DFT results

| Formula | Space group | Method | Remark | Result |
|---|---|---|---|---|
| CuFeV₄O₁₂ | C2 | r2SCAN+U | - | maximum local magnetic moment 3.99 μB; magnetisation μ0M 0.00 T; magnetic energy difference ΔE = E_other − EFM (lowest-energy other order) -1 meV per magnetic atom |
| hollandite-type KMn₆O₁₂ | I4/m | DFT (r2SCAN) | - | maximum local magnetic moment 3.01 μB; magnetisation μ0M 0.06 T; magnetic energy difference ΔE = E_other − EFM (lowest-energy other order) -35 meV per magnetic atom |
| La₂MgMnO₆ | R-3 | DFT (r2SCAN) | - | maximum local magnetic moment 2.47 μB; magnetisation μ0M 0.00 T; magnetic energy difference ΔE = E_other − EFM (lowest-energy other order) -6 meV per magnetic atom |
| Fe₅SiO₈ | R3m | r2SCAN+U | - | maximum local magnetic moment 3.87 μB; magnetisation μ0M 0.96 T; magnetic energy difference ΔE = E_other − EFM (lowest-energy other order) -129 meV per magnetic atom |
| CaNiP2O7 | P-1 | r2SCAN+U | - | maximum local magnetic moment 1.75 μB; magnetisation μ0M 0.00 T; magnetic energy difference ΔE = E_other − EFM (lowest-energy other order) -2 meV per magnetic atom |
| VO | Pmmn | r2SCANh | - | maximum local magnetic moment 2.14 μB; magnetisation μ0M 0.00 T; magnetic energy difference ΔE = E_other − EFM (lowest-energy other order) -370 meV per magnetic atom |
| MnV(P₂O₇)₂ | P1 | r2SCAN+U | the magnetic order is undecided | maximum local magnetic moment 3.36 μB; magnetisation μ0M 0.18 T; magnetic energy difference ΔE = E_other − EFM (lowest-energy other order) 1 meV per magnetic atom |
| Ba₂CuS₃ | Cmcm | DFT (r2SCAN) | the magnetic order is undecided | maximum local magnetic moment 0.23 μB; magnetisation μ0M 0.00 T; absolute DOS spin polarization at EF 0.00 %; magnetic energy difference ΔE = E_other − EFM (lowest-energy other order) -2 meV per magnetic atom |
| PrRuO3 | Pnma | DFT (r2SCAN) | 4f moments left out | maximum local magnetic moment 0.57 μB; magnetisation μ0M 0.00 T; magnetic energy difference ΔE = E_other − EFM (lowest-energy other order) -4 meV per magnetic atom |
| Ca₂CoIn₈ | P4/mmm | DFT (r2SCAN) | - | maximum local magnetic moment 0.94 μB; magnetisation μ0M 0.00 T; absolute DOS spin polarization at EF 0.00 %; magnetic energy difference ΔE = E_other − EFM (lowest-energy other order) -16 meV per magnetic atom |
| CrAsSe₃ | C2/m | r2SCAN+rVV10 | - | maximum local magnetic moment 2.88 μB; magnetisation μ0M 0.30 T; magnetic energy difference ΔE = E_other − EFM (lowest-energy other order) 4 meV per magnetic atom |
| CrThN₂ | P4/mmm | DFT (r2SCAN) | - | maximum local magnetic moment 2.08 μB; magnetisation μ0M 0.00 T; absolute DOS spin polarization at EF 0.00 %; magnetic energy difference ΔE = E_other − EFM (lowest-energy other order) -220 meV per magnetic atom |
| Y₃ZrO | Pm-3m | DFT (r2SCAN) | - | maximum local magnetic moment 1.22 μB; magnetisation μ0M 0.00 T; absolute DOS spin polarization at EF 0.00 %; magnetic energy difference ΔE = E_other − EFM (lowest-energy other order) -121 meV per magnetic atom |
| AgReF₆ | R-3 | DFT (r2SCAN) | the magnetic order is undecided | maximum local magnetic moment 0.91 μB; magnetisation μ0M 0.19 T; magnetic energy difference ΔE = E_other − EFM (lowest-energy other order) 1 meV per magnetic atom |
| Li₃Al₂CrO₆ | C2/m | r2SCAN+U | - | maximum local magnetic moment 2.42 μB; magnetisation μ0M 0.00 T; magnetic energy difference ΔE = E_other − EFM (lowest-energy other order) -2 meV per magnetic atom |
| MgFeGaO₄ | Imma | r2SCAN+U | - | maximum local magnetic moment 4.03 μB; magnetisation μ0M 0.00 T; magnetic energy difference ΔE = E_other − EFM (lowest-energy other order) -10 meV per magnetic atom |